According to scalar-relativistic r²SCAN, the zirconium–cadmium neutral-atom pair in isolation (lowest-energy state found, zero impact parameter, as a function of c.m. collision energy) (remark: not checked against measurements) has a distance of closest approach r_0 at E = 300 eV of 0.928 angstrom, a distance of closest approach r_0 at E = 1000 eV of 0.691 angstrom and a distance of closest approach r_0 at E = 3000 eV of 0.4876 angstrom.
According to HSE06+D3(BJ)//r²SCAN+rVV10, a single O adatom on monolayer WSe2 (remark: not checked against measurements) has an adatom binding energy relative to the free atom (negative = bound) of -2.728 eV.
According to B2GP-PLYP-D3(BJ)//ωB97X-D3(BJ), electron-impact dissociative attachment of OsF3 gas forming OsF2 and F⁻ (remark: not checked against measurements) has a thermodynamic energy threshold E_thr at 0 K of 0.38 eV.
At the r²SCAN+rVV10 level, a (110)-cut slab of B1-GaN (Fm-3m) with 16 cationic layers and vacuum on both sides (clean surface) (remark: not checked against measurements) shows a surface formation energy (mean of both faces) of 1.18 J m⁻², an energy referenced to the bulk hexagonal wurtzite (P63mc) crystal of 983.9 meV per cation, an energy of the crystal that it was cut from relative to the bulk wurtzite (P63mc) phase of 867.8 meV per cation and an abs. face-to-face vacuum-level offset of 0.00 eV.